{"compound": "Sn_Ga with added H near the a-Al2O3/a-InGa3Zn2O8 interface", "system": "in the amorphous InGa3Zn2O8, 2.2 Å away from interface 1", "method": "hybrid DFT (HSE06)", "remark": "one site in one model; not checked against measurements", "binding energy Eb referenced to an isolated H atom, positive for a bound state, for the Fermi level at the valence band maximum of amorphous InGa3Zn2O8 [eV]": 5.34, "H binding energy with EF at midgap of a-InGa3Zn2O8 (free-atom reference, positive = bound) [eV]": 3.91, "Eb(H) at EF = EC of a-InGa3Zn2O8 (vs. free H atom, Eb > 0 means bound) [eV]": 2.48}
{"compound": "surface reaction CH3NC(CH3)O* + O* ⟶ CH3C(O)NCH2* + OH* on the Ru(10-15) slab", "method": "RPBE//rev-vdW-DF2", "remark": "not checked against measurements", "surface reaction energy ΔE, each adsorbate in its own cell [eV]": 0.43}
{"compound": "initially clean a-InGaZnO4 after O → 2 Br exchange at 0.9 O sites per nm²", "system": "reaction O(surface) + Br2(g) → 2 Br(surface) + 1/2 O2(g), 1.16 nm^2 surface supercell", "method": "r²SCAN+rVV10", "remark": "not checked against measurements; one patch of a glass that a learned potential made", "mean differential reaction energy over the range from zero to this coverage [eV]": -2.01}
{"compound": "the gas-phase reaction AlMe2(dmae) → AlMe2 + dmae", "system": "dmae: 2-dimethylaminoethoxo", "method": "a collision-limit estimate on PBE0-D3(BJ)", "remark": "not checked against measurements", "upper-bound log10 k(p→∞) at 200 °C, with k in s⁻¹": -38.4, "upper-bound log10 k(p→∞) at 300 °C, with k in s⁻¹": -28.1, "upper-bound log10 k(p→∞) at 400 °C, with k in s⁻¹": -20.9}
{"compound": "zinc-blende GaAs", "space_group": "F-43m", "system": "Mg on Ga's site, charge -1", "method": "hybrid DFT (HSE06)", "interatomic separation r(Mg-As) for the 4 As atoms closest to Mg [angstrom]": 2.53, "Mg–As stretching force constant for the 4 nearest As neighbors [eV/Å²]": 5.4}
{"compound": "(001)-oriented rock-salt SrO/BaO superlattice", "system": "alternating 2 and 1 cation layers, zero stress, space group I4/mmm, pseudocubic axes with a ≤ b", "method": "DFT-LDA", "remark": "the same calculation in r2SCAN+rVV10 missed its lab check", "frequency of the a-polarised soft phonon [cm⁻¹]": 145, "b-axis soft-mode frequency [cm⁻¹]": 145, "c-axis soft-mode frequency [cm⁻¹]": 78, "proportion of the ionic dielectric response along a arising from the soft phonon": 0.84, "soft-mode dielectric strength normalised to the sum over all polar phonons (E ∥ b)": 0.84, "Δε_soft/ε_ion along c": 0.96}
{"compound": "H-saturated Si(100)-2×1 (two H per dimer, one on each Si)", "system": "band of the Si-H stretch of SiH bonded to three Si (3 modes per cell) at the reacting site before the step Si-H* + Hf(NEtMe)4 → Si-Hf(NEtMe)3* + HNEtMe, supercell cross-section 1.2 nm²", "method": "rev-vdW-DF2", "remark": "not checked against measurements", "integrated IR absorption intensity per cell, polarised along the surface normal [km/mol]": 52}
{"compound": "non-crystalline Si3N4", "system": "reaction Si-N + NH3 → Si-NH2 + H-N of one molecule with one Si-N bond, at one 1.65 Å bond picked for a low transition state and for a low product, with the attacked Si bonded to 4 N, and the leaving N to 3 Si at angles of 118° and 132° to the bond, with the molecule beside it, before it reacts", "method": "r²SCAN+rVV10", "remark": "a learned potential made the glass", "net atomic charge on the attacked Si (Bader) [e]": 3.10, "net Bader charge on the departing N [e]": -2.32, "Bader charge of the molecule-derived N [e]": -1.50, "Bader charge of the transferred hydrogen [e]": 0.42}
{"compound": "anatase TiO2 with 5 Ge for Ti in 8 formula units", "system": "one quasi-random cell, stress-free", "method": "DFT-LDA", "remark": "the same calculation in r2SCAN+rVV10 missed its lab check; these methods wrongly put other TiO2 phases below rutile", "ΔE vs. rutile [meV per formula unit]": 127.3}
{"compound": "B-substituted m-phase HfO2 (P21/c) with a B cation fraction of 12.5% and a compensating O-vacancy fraction of 3.12%", "system": "cell and ions relaxed to zero stress, single Hf28B4O62 SQS cell", "method": "r²SCAN+rVV10", "Born effective charge Z* of B (average) [e]": 2.57, "Born effective charge Z* of Hf (average) [e]": 5.04, "Born effective charge Z* of O (average) [e]": -2.44}
{"compound": "1T-hafnium disulphide", "system": "silicon on the hafnium site (Si_Hf)", "method": "r²SCAN+rVV10 with HSE06 band edges", "remark": "a charge may not be stable", "ZPL position for hole capture by a center of charge -1 [eV]": 1.56, "relaxation energy E_rel (hole capture, initial charge -1) [eV]": 0.26, "PL FWHM (300 K, hole capture, initial charge -1) [eV]": 0.27}
{"compound": "a-HfO2/a-SiO2 stack", "system": "Hf atom (bonded to 5 O at 1.94 to 2.24 Å and 1 Si at 2.86 Å; 2.0 Å from the defect's centre; 1.2 Å into the amorphous HfO2 from the interface) at an O vacancy (charge 0; 0.3 Å into the amorphous HfO2 from the interface) in a stack", "method": "HSE06 ΔSCF", "remark": "atoms' shifts narrowly missed their lab check; one small model of the interface; the frozen core made Hf's shifts 21% too large in test molecules", "Hf 4f chemical shift relative to the same atom in the absence of the defect [eV]": -0.16}
{"compound": "the gas-phase ion-pair formation e⁻ + MoO2Br2 → MoOBr2⁺ + O⁻ + e⁻", "method": "ωB97M-V//ωB97X-D3(BJ)", "remark": "not checked against measurements", "0 K thermochemical threshold energy [eV]": 13.38}
{"compound": "the transition state of the gas-phase ligand exchange IrCl(CO)3 + Zn(C2H5)2 → Ir(C2H5)(CO)3 + Zn(C2H5)Cl", "system": "singlet path", "method": "ωB97X-D3(BJ)", "magnitude of ν_imag [cm⁻¹]": 54, "net Hirshfeld charge on the first reactant moiety [e]": 0.09}
{"compound": "the aqueous cleavage of the Si-O bond of Si(OH)3-OSi(OH)F2 (a cluster model of SiO2) by water (helped by H3PO4)", "system": "3 further explicit waters, etchant at 1 mol/L, associative path", "method": "r²SCAN-D4/SMD//B3LYP-D4", "remark": "this method missed its lab check", "G(reactant complex) − G(separated reactants) at 25 °C [kJ/mol]": -13.3, "relative free energy ΔG of the adduct IM1 at 25 °C (separated reactants taken as zero) [kJ/mol]": 32.4, "ΔG of the second intermediate vs. separated reactants (adduct, 25 °C) [kJ/mol]": 59.3, "Gibbs free energy change from the separated reactants to the product complex at 25 °C [kJ/mol]": 3.7}
{"compound": "the gas-phase reaction CoCp(CO)(N2) → CoCp(N2) + CO", "method": "a collision-limit estimate on ωB97M-V//PBE0-D3(BJ)", "remark": "not checked against measurements; unsure, as CCSD(T) disagrees; a ground state's spin is unsure", "upper-bound log10 k(p→∞) at 200 °C, with k in s⁻¹": 8.3, "upper-bound log10 k(p→∞) at 300 °C, with k in s⁻¹": 10.1, "upper-bound log10 k(p→∞) at 400 °C, with k in s⁻¹": 11.4}
{"compound": "CH2C(O)O* dissociation to CHC(O)O* + H* at the (111) surface of iridium", "method": "rev-vdW-DF2", "remark": "this method missed its lab check", "transition-state energy relative to the adsorbed reactant [eV]": 0.65}
{"compound": "cyclo[C(CHCH2)CHCHCHCH]* + O* → cyclo[C(CHCH)CHCHCHCH]* + OH* on Ni(111)", "method": "rev-vdW-DF2", "remark": "not checked against measurements", "surface reaction energy ΔE, each adsorbate in its own cell [eV]": 0.21}
{"compound": "ScRh3B", "space_group": "Pm-3m", "system": "r2SCAN structure", "method": "LAK", "product of bulk resistivity and electron mean free path, ρ₀λ, for constant mean free path [×10⁻¹⁶ Ω m²]": 12.6}
{"compound": "antiferrodistortive STO", "system": "copper on the titanium site (Cu_Ti), defect charge -2, electron spin 1/2, point symmetry ~C1", "method": "hybrid DFT (HSE06)", "remark": "some of the distortion may be the host's own", "summed spin population Σρ(Cu) [electrons]": 0.79, "summed spin population Σρ(O) [electrons]": 0.18, "summed spin population Σρ(Sr) [electrons]": 0.00, "summed spin population Σρ(Ti) [electrons]": 0.03}
{"compound": "elementary step *CH2NH → *CHNH + *H on the Ni/Si-terminated (010) facet of NiSi in the cell setting with b < a < c", "method": "RPBE//rev-vdW-DF2", "remark": "not checked against measurements", "surface reaction energy ΔE, each adsorbate in its own cell [eV]": 0.37}
{"compound": "1T-PtS2 monolayer, free-standing, with one top-side S point vacancy and one K atom", "system": "relaxed adsorption geometry, approach from above", "method": "r²SCAN+rVV10", "net atomic charge of K from Bader analysis [e]": 0.89, "m_Hirshfeld(K) [μB]": 0.01, "total spin magnetic moment [μB]": 1, "minimum K–Pt distance [angstrom]": 3.38}
{"compound": "bulk tetragonal (P42/nmc) HfO2", "method": "r²SCAN on r²SCAN+rVV10 geometries", "remark": "not checked against measurements", "total energy relative to the bulk m-phase (P21/c) [meV per cation]": 147.5}
{"compound": "Sc-substituted polar orthorhombic Hf0.5Zr0.5O2 with Sc on 12.5% of cation sites and 3.12% of the O sites vacant to compensate it", "system": "(001) film with εxx = εyy = -2% in the film plane, one quasirandom Hf14Zr14Sc4O62 supercell, monodomain, index 1 for the long axis, index 3 for the polarization direction relative to fluorite", "method": "DFT-LDA", "remark": "not checked against measurements; the polar phase is strongly distorted", "elastic constant C44 [GPa]": 66, "elastic constant C55 [GPa]": 65, "elastic constant C66 [GPa]": 100}
{"compound": "Σ7 (111) twist grain boundary in fcc Rh", "method": "DFT (r2SCAN)", "remark": "not checked against measurements", "W_sep [J/m²]": 3.86}
{"compound": "isolated neutral H–V diatomic system", "system": "lowest electronic state found, unrestricted calculation", "method": "scalar-relativistic r²SCAN", "2M_S at R = 0.6 Å": 4, "2M_S at R = 0.7 Å": 4, "2M_S at R = 0.8 Å": 4, "2M_S at R = 0.9 Å": 4, "2M_S at R = 1 Å": 4, "2M_S at R = 1.1 Å": 4}
{"compound": "gas-phase dissociation SH(NMe2)⁻ (in loosely held pieces) → S(NMe2)⁻ + H", "method": "ωB97M-V//ωB97X-D3(BJ)", "remark": "not checked against measurements", "dissociation energy at 0 K [eV]": 1.88}
{"compound": "H⁺ release by C6H14NO4⁺ in water to form its conjugate base C6H13NO4", "system": "ligand, in any protonation state: bicinate", "method": "PBE0-D3(BJ)/SMD//B3LYP-D4 with 12 explicit outer waters", "remark": "the method's mean absolute error on like measurements is 1.6 log units", "ionisation constant pKa at 25 °C": -1.6}
{"compound": "tetragonal (P42/nmc) phase of HfO2 doped with Be on 3.12% of cation sites, with 1.56% of the O sites vacant for charge compensation", "system": "on a (111) polar-phase template at +2% epitaxial strain, in its own energetically favored orientation, one Hf31BeO63 quasirandom configuration", "method": "HSE06 on r²SCAN+rVV10 geometries", "remark": "not checked against measurements; the tetragonal cell is distorted, and is tetragonal only on average", "calculated Eg (counting any defect levels) [eV]": 6.1}
{"compound": "reaction cyclo[CH(SiCl3)CHCHCHCH]* → cyclo[CH(SiCl2)CHCHCHCH]* + Cl* on Si-terminated C49-TiSi2(021) (axes a < c < b)", "method": "harmonic transition-state theory on rev-vdW-DF2", "remark": "this method missed its lab check on barriers; DFT didn't follow the whole path", "log10(kf/s⁻¹) at 200 °C": 4.3, "log10(kf/s⁻¹) at 300 °C": 5.4, "log10(kf/s⁻¹) at 400 °C": 6.2, "base-10 logarithm of the per-site reverse rate constant in s⁻¹ at 300 °C and unit coverages": -1.9, "base-10 logarithm of the reactive sticking coefficient at 300 °C": -3.6}
{"compound": "LaF3(0001) surface", "system": "top La atom (originally bonded to 9 F) carrying 2 py (py = pyridine), 1.33 nm^2 surface supercell", "method": "r²SCAN+rVV10", "remark": "a state may be metastable", "Bader charge of the La atom [e]": 2.38, "Σq_Bader over the ligands [e]": 0.12, "outward displacement of the La atom [angstrom]": 0.16, "length of the shortest bond between La and a surface atom [angstrom]": 2.38, "number of bonds anchoring the lanthanum atom to the surface that remain": 8}
{"compound": "gaseous SiFBrI", "system": "name: bromofluoroiodosilyl radical", "method": "binary-encounter-Bethe (BEB) theory on Hartree-Fock orbitals with an ωB97M-V threshold", "remark": "not checked against measurements", "peak electron-impact total ionization cross section (TICS) [Å²]": 12.2, "incident electron energy at maximum ionization cross section [eV]": 64}